First-principles data

Q: What does rev-vdW-DF2 give for an ordered monolayer of the carboxylic acid C13H23F3O2 (R-COOH → RCOO* + ½ H2, R = 12,12,12-trifluorododecyl) on bare Cu(111) surface (coverage 4.55 molecules nm⁻², 1 per surface cell) (remark: not checked against measurements)?
A: The reaction energy per molecule (from the uncoated surface and the gas, negative if favourable) is -1.57 eV, the reaction energy per area (from the uncoated surface and the gas, negative if favourable) is -7.1 eV/nm² and the work function of the uncoated surface is 5.08 eV.

Q: What does r2SCAN+rVV10 give for the band of the O-H stretch of hydrogen-bonded OH bonded to two Al (the higher in wavenumber of 2 such; one mode per cell) at the reacting site after the step O-H* + SiMe3(NMe2) → O-SiMe3* + HNMe2 on hydroxylated (0001) surface of α-Al2O3 at a bridging OH coverage of 15.3 nm⁻² (slab model with a cell area of 1.4 nm²) (remark: such values missed their lab check in r2SCAN+rVV10; the product may have lower forms; rough for a hydrogen-bonded group)?
A: The anharmonic wavenumber (Morse estimate) is 3572 cm-1.

Q: What does harmonic transition-state theory on rev-vdW-DF2 give for SiBr2Cl2* → SiBr2Cl* + Cl* on the Si-terminated tetragonal MoSi2(112) surface (remark: this method missed its lab check on barriers)?
A: The log10 of the forward rate constant in s⁻¹ (200 °C) is 6.6, the log10 of the forward rate constant in s⁻¹ (300 °C) is 7.9, the log10 of the forward rate constant in s⁻¹ (400 °C) is 8.7, the log10 of the backward rate constant in s⁻¹ (300 °C, per site at unit coverages) is -5.5 and the log10 of the reaction probability per collision from the gas (300 °C) is -5.2.

Task: estimate the HSE06//r2SCAN+rVV10 result for initially bare Si(100), with buckled dimers (p(2×2)), after adsorbing 0.8 HF per nm² (1.18 nm² cell) (remark: r2SCAN+rVV10 missed its lab check on level shifts).
Answer: shift of the vacuum level from the unmodified surface (against the potential deep in the slab) 0.12 eV

Task: estimate the transition-state theory with Eckart tunneling on ωB97M-V//ωB97X-D3(BJ) result for the gas-phase reaction MoO2Br2 + SiH3OH → MoO(OSiH3)(OH)Br2 (second reactant: a molecular model of a lone silanol, in its smallest model; surface modeled: silica) (remark: not checked against measurements).
Answer: log10 of the rate constant in cm³ molecule⁻¹ s⁻¹ (100 °C, high-pressure limit) -24.2, log10 of the rate constant in cm³ molecule⁻¹ s⁻¹ (200 °C, high-pressure limit) -22.4, log10 of the rate constant in cm³ molecule⁻¹ s⁻¹ (300 °C, high-pressure limit) -21.1 and log10 of the rate constant in cm³ molecule⁻¹ s⁻¹ (400 °C, high-pressure limit) -20.2

Task: estimate the PBE0-D3(BJ)//ωB97X-D3(BJ) result for the gas-phase dissociative ionization e⁻ + ScCl2(SMe) → ScCl2⁺ + SMe + 2 e⁻ (remark: not checked against measurements).
Answer: thermochemical threshold energy at 0 K 10.75 eV

Q: What does r2SCAN + spin-orbit coupling + Boltzmann transport with a constant mean free path give for Ti2InN (space group No. 194) (at the r2SCAN equilibrium geometry) (remark: the same calculation in r2SCAN missed its lab check)?
A: The ordinary weak-field Hall coefficient at 295 K (negative if electron-like) (field along a) is -3.22 ×10⁻¹⁰ m³/C, the ordinary weak-field Hall coefficient at 295 K (negative if electron-like) (field along c) is -3.18 ×10⁻¹⁰ m³/C and the ordinary weak-field Hall coefficient at 295 K (negative if electron-like) (averaged over directions) is -3.21 ×10⁻¹⁰ m³/C.

Q: What does rev-vdW-DF2 give for dissociation of adsorbed Ru(cyclo[CCH2CH2CHCHCH2CH2CH]) into Ru* and cyclo[CCH2CH2CHCHCH2CH2CH]* on Ru(0001) (remark: this method puts whole depositions too far uphill)?
A: The reaction energy (each species adsorbed separately) is -0.08 eV.